Calculated properties

CaO2 [Immm, No. 71], under an applied pressure of 5 GPa; HSEsol; calculated electronic band gap 3.98 eV
SrCa2O3 [P-3m1], at 12 GPa; DFT (r2SCAN); volume strain εV -8.735 %
NaScSeTe [R3m, No. 160]; DFT (PBEsol); lowest optical phonon frequency at Γ (imaginary shown as negative) 107.1 cm⁻¹
CsRbLi3I5 [Cm, No. 8]; GW (G0W0@r2SCAN); calculated lowest direct band-gap energy E_dir 6.082 eV